charge-neutral 180° domain wall in single-layer SnGeSe₂ of the SnS type, Ge and Se above and Sn and Se below, started on a row with a lower metal, two walls per 6 cells; r2SCAN+rVV10 (remark: not checked against measurements; the wall may be at a saddle, and functionals differ widely); DW energy EDW (negative if the striped state is preferred): 107.06 meV/Å; peak polar displacement between the walls normalised to that of the uniformly polarised layer: 0.97
interstitial O atom near the interface of a SiO₂ layer on Si(110), 3.2 Å into the amorphous SiO2 from interface 1, bonded to 2 Si at charge 0, bonded to 1 H + 1 Si at charge -2, Fermi level at the VBM of Si, against O2 molecules; r2SCAN meta-GGA (remark: one site in one model; its rebonding leaves an atom further out short of a bond; the defect moves or rebonds away from this site; not converged with the cell's size; not checked against measurements); E^f (q = -2): 0.03 eV
a Si dangling bond (backed by three C) near the interface of SiO2 on the polar faces of 4H-SiC, 0.8 Å into the 4H-SiC from interface 1, the Si face, (0001), of 4H-SiC against SiO2, total charge 0, reaction: Si-H → bare Si + H on a nearby anion; HSE06 + transition-state theory with a kT/h prefactor (remark: one path at one site in one model; this method missed its lab check); decadic logarithm of the forward rate constant in 1/s, corrected for zero-point energy, at 125 °C: -24.4; decadic logarithm of the forward rate constant in 1/s, corrected for zero-point energy, at 400 °C: -8.9
β-ZrF4(100) with one added ZrF4 unit, reaction Zr* + 4 F* + 3 HI(g) → ZrFI3(g) + 3 HF(g) at the added Zr atom (originally bonded to 6 F), 1.54 nm² cell; ωB97M-V//r2SCAN+rVV10 (remark: r2SCAN+rVV10 missed its lab check on which materials etch); overall reaction energy, normalised to the number of atoms removed: 3.10 eV
rock salt MgO, Ti-B pair (Ti_Mg–B_Mg), charge -1, spin 1, about Cs symmetry, nucleus: B with 1 O at 1.35 Å, 1 Ti at 2.17 Å and 2 Mg at 2.51 Å, part of the defect, 2.17 Å from the atom with the most spin; PBEsol on HSE06 geometries; isotropic component of the boron-11 hyperfine interaction: 111 MHz; ¹¹B anisotropic hyperfine constant b (A∥ = a + 2b): 11.5 MHz; N↑ − N↓ in the atom's Voronoi cell: 0.443 electrons
formation of SiH₃SiH₂SiH₂* and H* from Si₃H₈* on the Co/Si-terminated CoSi(100) slab with CO preadsorbed at a surface density of 3.4 nm⁻², lateral cell area: 1.17 nm²; rev-vdW-DF2 (remark: this method missed its lab check on clean surfaces' barriers; an adsorbate has partly split); Ea,rev (from separately adsorbed products): 0.89 eV
reaction TiCpCl3* → Ti(cyclo[CCHCHCHCH])Cl3* + H* on Si-terminated C54-TiSi2(111) precovered with 13.9 H per nm², lateral cell area: 1.36 nm²; rev-vdW-DF2 (remark: this method missed its lab check on clean surfaces' barriers; the surface itself rearranges; the layer rearranges into a higher form than its reference, and a lower one may exist; may include a further rebuilding of the surface; no saddle was found on the path); E_max(proposed path) − E(adsorbed reactant): 1.39 eV; E_max(proposed path) − E(gas-phase reactant): 0.81 eV; peak energy shift ΔE_peak vs. the clean surface (proposed path, gas-referenced energies): 0.45 eV
an extra Ru atom in amorphous MgAl2O4, Fermi level at mid-gap; HSE06 on r2SCAN geometries (remark: not checked against measurements; a learned potential made the glass); energetically favoured charge state: 2 e
the reaction NH3* → NH2* + H* on Ir(111) precovered with 1.9 hfac per nm², 1.61 nm² cell, hfac: hexafluoroacetylacetonate; rev-vdW-DF2 (remark: this method missed its lab check on clean surfaces' barriers; the clean surface's cell may differ in width); ETS(covered) − ETS(clean), both relative to the gas phase: 0.08 eV
2H-AlN, vacancy-Be pair (V_N–Be_Al), net magnetization 0 μB (q = 0), 1 μB (q = -1); DD-r2SCAN; generalised configuration coordinate offset ΔQ between the 0 and -1 charge states: 1.54 amu^½ Å; largest atomic displacement between the 0 and -1 charge states: 0.15 Å
indium gallium oxide (amorphous, 1 In per 5 Ga), O atom (bonded to 3 Ga; to 1 In and 3 Ga without the defect; 3.42 Å from the defect) at an O vacancy with two H 4.2 and 7.2 Å away (charge +2; as one H on metal and a hydroxyl; the missing O was bonded to 3 Ga; the metals nearest to the vacant site are Ga at 1.9 Å, Ga at 2.2 Å, Ga at 2.3 Å, Ga at 3.0 Å and Ga at 3.0 Å); r2SCAN meta-GGA (remark: not checked against measurements; a learned potential made the glass; without the cell's charged background, about 0.2 eV higher per unit of positive charge; with the core hole its sign may differ); initial-state contribution to the O 1s binding energy shift from the average over O atoms in the defect-free film: 0.49 eV; initial-state oxygen 1s core-electron binding energy minus that of the same atom without the defect: 0.05 eV
BN (space group F4̄3m, No. 216), vacancy-Si pair (V_N–Si_B), most stable geometry for each charge state; HSE06 hybrid DFT (remark: not checked against measurements); algebraically smallest eigenvalue of Pij, the elastic dipole tensor, in the +1 charge state with EF at the valence-band edge (positive if the crystal expands): -6.5 eV; intermediate principal double-force moment of the defect (elastic dipole, positive = expansive), charge +1, Fermi level at the top of the valence band: 15.1 eV; largest principal elastic dipole component, q = +1, Fermi level referenced to and set at the VBM (positive sign for lattice dilation): 19.4 eV
Si(111), with one H on each top Si atom, ordered monolayer of the alkene C13H27N (Si-H* + R-CH=CH2 → Si-CH2CH2R*, R = 11-aminoundecyl), 3.91 molecules per nm², 2 per cell; rev-vdW-DF2 (remark: this kind of calculation missed its lab check); adlayer thickness from the outermost atom of the uncoated surface to that of the adsorbates, disregarding hydrogen: 12.3 Å
NH₂- and NH-covered beta-phase Si₃N₄(0001) (6.0 and 6.0 per nm², respectively), Ni atom (in C3NiO3; bonded to 3 C, and to N of the surface) of the adsorbed product of the step Ni(CO)4 → Ni(CO)3* + CO, surface concentration Γ = 0.67 nm⁻²; r2SCAN+rVV10 (remark: the product may have lower forms); shortest Ni-C bond distance: 1.76 Å; longest Ni-C bond distance: 1.77 Å; Ni–N bond length to the surface: 2.08 Å; height relative to the topmost heavy atom of the surface before adsorption: 1.9 Å
amorphous InGaZnO4 with 6.9 OH per nm², those unreacted O-H bonds that were held in place (3 per cell) around the step O-H* + WF6 → O-WF5* + HF, 1.2 nm² cell; finite-field PBEsol (remark: not checked against measurements; one small patch, and a learned potential made the glass; the product may have lower forms; each bond is taken as a local mode); summed IR stretch intensity (after the step, E ⊥ surface): 57 km/mol
reaction NiCp(NO)* → Ni(cyclo[CCHCHCHCH])(NO)* + H* on Ni/Si-terminated NiSi(111) precovered with 2.6 N(CH3)2 per nm², lateral cell area: 1.16 nm²; rev-vdW-DF2 (remark: the layer rearranges into a higher form than its reference, and a lower one may exist; a lower path may have been missed); C-H separation at the saddle point for the dissociating bond: 1.64 Å; magnitude of the imaginary frequency at the transition state in the rigid-slab approximation: 891 cm⁻¹; net QTAIM charge on the adsorbate in the transition state: -2.84 e; ZPE difference between transition state and initial state: -0.24 eV